Calculated properties

formula; symmetry; case; theory; remark; result
monoclinic ZrO2; P21/c; Pt on Zr's site, in its lowest form at each charge; DFT (r2SCAN); not checked against measurements; "lowest principal value of the elastic dipole tensor for q = -2, E_F = E_VBM (positive = expansive) -1.2 eV; P_2 (principal elastic dipole components ordered P_1 ≤ P_2 ≤ P_3, positive = expansive), q = -2, E_F = E_VBM 8.9 eV; largest eigenvalue of the defect force-dipole tensor at charge -2, with the Fermi level at the valence band edge (positive when the defect expands the lattice) 12.3 eV"
amorphous HfO2 film surface with an areal OH density of 6.7/nm²; -; reaction Si(nBu)(OH)3 → Si(nBu)(OH)2* + OH* (Si(nBu)(OH)3 = butyltrihydroxysilane), surface cell area 1.19 nm², p = 10 Pa; transition-state theory on optB88-vdW//r²SCAN+rVV10; "r2SCAN+rVV10 missed its lab check on sticking probabilities; one patch of a glass that a learned potential made; other bonds change too; the product can fall back, so it assumes a further step that takes 1 s; with estimated vibrations"; "log10 of the net rate per site in s⁻¹ at 150 °C, for this reaction in the absence of competing ones -8.9; log10 of the net rate per site in s⁻¹ at 250 °C, for this reaction in the absence of competing ones -7.3; log10 of the net rate per site in s⁻¹ at 350 °C, for this reaction in the absence of competing ones -7.5; log10 of the net rate per site in s⁻¹ at 450 °C, for this reaction in the absence of competing ones -8.7"
the reaction CF3C(O)CHC(CF)O* → CC(O)CHC(CF3)O* + F* on Ru(0001); -; -; harmonic transition-state theory on r²SCAN+rVV10//rev-vdW-DF2; the same calculation in rev-vdW-DF2 missed its lab check on barriers; "lg(k_fwd/s⁻¹) at 200 °C 8.3; lg(k_fwd/s⁻¹) at 300 °C 9.2; lg(k_fwd/s⁻¹) at 400 °C 9.8; log10 of the backward rate constant in site⁻¹ s⁻¹ at 300 °C and unit coverages 0.6"
layered hexagonal (held flat) AlN with Gd on 8.33% of the cation sites; -; clamped to the wurtzite phase's (0001) plane at +1% biaxial strain, one quasi-random Al44Gd4N48 cell; DFT (LDA); not checked against measurements; energy relative to the wz film 320.2 meV per formula unit
Si; No. 227; sheared along [11-2] on (111) with all other stress components relaxed to a constant 2 GPa hydrostatic tension, stress and strain in excess of their hydrostatic values; DFT (r2SCAN); -; "strain along the plane normal under 21% shear 0.1 %; strain along the plane normal under 24.5% shear 0.0 %; strain along the plane normal under 28% shear -0.3 %; strain along the plane normal under 31.5% shear -0.5 %; strain along the plane normal under 35% shear -0.9 %; strain along the plane normal under 38.5% shear -1.3 %"
elementary step CH2C* + * → CH2* + C* on Pt(111); -; -; rev-vdW-DF2; not checked against measurements; reaction energy at infinite separation of the adsorbed species 0.64 eV
ordered In0.125Al0.875N; No. 8; Ga-for-In substitution, atomically ordered alloy, each species in equilibrium with its pure elemental phase; r²SCAN with HSE06 band edges; not checked against measurements; "defect formation energy E^f for a mid-gap Fermi level -1.82 eV; favored charge state for the Fermi level at the gap center 0.00 e"
polar Pca2_1 ZrO2(001) slab between the (110) faces of two tungsten electrodes shorted together; -; 6-cation-plane slab, tungsten in the bcc structure strained in plane to fit the ferroelectric, abrupt interfaces, no domain walls, polarization taken relative to the cubic CaF2-type phase; r²SCAN+rVV10; "not checked against measurements; the film is so thin that its interfaces distort its middle"; bulk-normalized out-of-plane polarization at the film's midplane 105 %
Rh; No. 225; N–vacancy complex, equilibrated vacancies, P_N2 = 1 bar, provided no compound phase forms; r²SCAN+rVV10 on rescaled r²SCAN geometries; not checked against measurements; "log₁₀ c_eq (dissolved N atoms per host atom, T = 100 °C) -40.6; log₁₀ c_eq (dissolved N atoms per host atom, T = 400 °C) -24.1; log₁₀ c_eq (dissolved N atoms per host atom, T = 800 °C) -16.4"
Sr-doped polar orthorhombic Hf0.5Zr0.5O2 (Pca2₁) with Sr on 3.12% of cation sites and charge-compensating vacancies on 1.56% of O sites; -; film orientation (001), -1% biaxial strain, Zr16Hf15SrO63 simulation cell, one quasi-random structure; r²SCAN+rVV10; -; "effective coordination of O atoms 3.4; mean bond length around O 2.129 Å"
LaScO3 perovskite; -; monodomain P21/m phase under +1% (001) epitaxial strain, pseudocubic axes chosen so that a ≤ b, 0 K, lattice vectors fixed; DFT (LDA); not checked against measurements; "smallest eigenvalue of the static dielectric tensor 28.0; intermediate principal static dielectric constant 32.9; largest principal zero-frequency dielectric constant 33.9"
polar Pca2_1 Hf0.5Zr0.5O2(001) slab between the (110) faces of two molybdenum electrodes shorted together; -; 8 cation planes thick, ordered alloy, bcc Mo strained to fit the film, abrupt single-domain model, polarization counted from cubic fluorite, with 1/2 O removed and 1/2 N added for each outermost cation at its top interface, polarized toward the top interface; PBEsol with a finer k-mesh on r²SCAN+rVV10 geometries; "not checked against measurements; includes any change in the interface's reconstruction"; energy change from the stoichiometric interface (relative to O2 and N2 at 0 K, uncorrected) 1.81 eV per O replaced
amorphous In-Ga-Zn-O (In:Ga:Zn = 2:2:1); -; "Ga atom (bonded to 5 O; 2.84 Å from the defect) at interstitial H (charge +1; as a hydroxyl; nearest metals Ga at 2.4 Å, In at 2.5 Å, Ga at 2.7 Å, Ga at 2.8 Å and In at 3.2 Å)"; DFT (r2SCAN); "not checked against measurements; a learned potential made the glass; without the cell's charged background, about 0.2 eV higher per unit of positive charge; with the core hole its sign may differ"; "initial-state gallium 1s core-electron binding energy minus its mean value in the film without defects -0.07 eV; initial-state Ga 1s core-level binding energy shift relative to the same atom in the defect-free structure -0.08 eV"
amorphous SiO2 containing one OH for every six silicon atoms (simulated as Si36O75H6); -; reaction Si-OH + H2O → Si-OH + H2O of one molecule with one Si-OH bond, single reaction site chosen for low E_product, 1.62 Å bond, first shell of attacked Si: 4 O, of leaving O: 1 H and 1 Si, θ(Si–O–H) = 116°; r²SCAN on r²SCAN+rVV10 geometries; "not checked against measurements; the glass is a bond-switching model"; energy of the pre-reaction complex relative to the gas-phase molecule and the bare glass 0.12 eV
rearranged form of amorphous SiO2 with F; -; one impact of a neutral 25 eV Ar atom, θ = 0° from the surface normal, impact parameter b = 0.56 Å (F, depth 1.4 Å) and 0.92 Å (Si, depth 2.3 Å), T_slab = 0 K, depth = 0 at the topmost host atom, negative above; r²SCAN molecular dynamics; "one trajectory, not a mean; a learned potential made the glass"; "projectile depth at 67.3 fs 1.28 Å; projectile depth at 164.5 fs 0.66 Å; projectile depth at 271 fs -0.43 Å; projectile depth at 379.7 fs -1.56 Å; projectile depth at 487.6 fs -2.72 Å"
amorphous In-Ga oxide (In:Ga = 2:1); -; "Ga atom (neighbours O at 1.89, 1.91, 2.02, 2.03, 2.10 and 2.23 Å; nearest metal Ga at 2.99 Å; 2.65 Å from the defect) at interstitial H (charge +1; as a hydroxyl; nearest metals Ga at 2.5 Å, Ga at 2.6 Å, Ga at 2.6 Å, In at 2.8 Å and In at 2.9 Å)"; r²SCAN ΔSCF; "not checked against measurements; a learned potential made the glass; without the cell's charged background, about 0.2 eV higher per unit of positive charge"; Ga 2p binding energy relative to the average for gallium in the defect-free film 0.26 eV